First-principles data

formula, symmetry, functional, remark, result
(111)-oriented cubic Ta4Pt4In3Ga surface, "P-43m, no. 215", r2SCAN+rVV10, may be polar, surface energy 2.17 J/m2
(10-12)-oriented hexagonal YHfB4 surface, "P6/mmm, no. 191", r²SCAN, -, surface energy 2.45 J/m2
rhombohedral TlBaF5, "R-3, no. 148", r²SCAN, -, formation energy -2.97 eV/atom
orthorhombic OsGa2, "Fddd, no. 70", HSE, -, calculated least direct gap 1.58 eV; calculated band gap with spin-orbit coupling 1.21 eV
cubic Sc6InGa, "Fm-3m, no. 225", r²SCAN, -, net magnetic moment 0.48 μB/atom
tetragonal Si2BP, "I-42d, no. 122", r²SCAN, -, density 2.68 g/cm³; energy above competing phases 36 meV/atom; cohesive energy 4.93 eV/atom
monoclinic Cs3BiSe4, "P21/c, no. 14", r2SCAN+rVV10, -, mean surface energy of the equilibrium shape 0.26 J/m²; share of the equilibrium shape on its main form of face 37 %; flatness of the equilibrium shape 1.14; elongation of the equilibrium shape 1.06; sphericity of the equilibrium shape 0.92; formation energy of a 5 nm particle -0.937 eV per atom
(21-30)-oriented hexagonal ZrO surface, -, r²SCAN, -, surface energy 2.05 J/m2